amorphous InGaZnO4 with 6.9 OH per nm², etch step *In + *OH + HF(g) + HF(g) → *In-F + HF(g) + H2O(g) (HF turning OH into H2O, with a second HF as the proton's relay, with its F going to In), 1.16 nm² cell
functional: r2SCAN+rVV10
remark: one patch of a glass that a learned potential made; the saddle covers only a later part of the step; the surface is metastable, as it has a lower form
Bader charge of the reacting In atom in the activated complex: 2.00 e
Bader charge of the reacting Zn atom in the activated complex: 1.33 e
Bader charge of the reacting O atom in the activated complex: -1.26 e

bare (111)-oriented bixbyite In2O3 surface, etch step CF4(g) → CF3 (on 1 O) + F (on 2 In) (CF4 breaking its C-F bond), 1.78 nm² slab model
functional: r2SCAN+rVV10
remark: charges from the smooth valence density
Bader charge Q_B (reacting In, TS): 1.96 e
Bader charge Q_B (reacting O, TS): -1.12 e
Bader charge Q_B (reacting C, TS): 2.34 e
Bader charge Q_B (reacting F, TS): -0.66 e

mixed-dimer (2×4) reconstruction of clean InP(001), reaction GaCl3(g) → GaCl2* + Cl* (dissociative adsorption; GaCl2 goes to the P atom and Cl to the In atom) at the two atoms of one dimer (bare In and bare P), lateral cell area of 2.77 nm²
functional: r2SCAN+rVV10
remark: the saddle may be that of another motion
net charge of the reacting In atom from Bader analysis of the transition state: 0.72 e
net charge of the reacting P atom from Bader analysis of the transition state: -0.89 e
net charge of the reacting Ga atom from Bader analysis of the transition state: 1.30 e
net charge of the reacting Cl atom from Bader analysis of the transition state: -0.65 e